1. MAX-phase GaTa₂C, at 300 K: r2SCAN (remark: metallic, and in good metals electrons carry most of the heat; the lattice part leaves out scattering by electrons, so may be too high) κ_e (Wiedemann–Franz, 300 K) 38 W m-1 K-1, a-axis lattice thermal conductivity 22 W m-1 K-1, lattice thermal conductivity κ_l in the b direction 22 W m-1 K-1, lattice part of the thermal conductivity along c 15 W m-1 K-1